Calculated properties

[GLLB-SC] triclinic ScInSiGeO7 [P1] (remark: doubtful): harmonic mean of the directional hole effective masses = 2.293 m0
[GLLB-SC] trigonal GaAlN2 [P3m1], -2% [1-100] uniaxial strain: harmonic mean of the directional hole effective masses = 0.624 m0
[PW91+U] hexagonal KMnI3 [P6_3/mmc] (remark: doubtful): harmonic mean of the directional hole effective masses = 1.206 m0
[mBJ] Pb3HfSn2O9 [P4/mmm] (remark: doubtful): harmonic mean of the directional hole effective masses = 0.709 m0
[DFT-PBEsol] HfTi3O8 [Cm], -2% biaxial strain in the (100) plane: harmonic mean of the directional hole effective masses = 1.463 m0, strain energy = 5.822 meV per atom, mean in-plane stress σ∥ (positive = tensile) = -3.495 GPa
[DFT (LDA)] trigonal ScCu2InO4 [P-3m1], (0001) in-plane biaxial strain of -3% (remark: doubtful): harmonic mean of the directional hole effective masses = 1.068 m0
[rSCAN] Li7NbAs4 [C2/c] (remark: doubtful): harmonic mean of the directional hole effective masses = 0.977 m0
[DFT-PBEsol] rhombohedral SnSi4C5 [R3m], (10-10) in-plane biaxial strain of +1.5%: harmonic mean of the directional hole effective masses = 0.584 m0, strain energy = 7.453 meV per atom, mean in-plane stress σ∥ (positive = tensile) = 6.902 GPa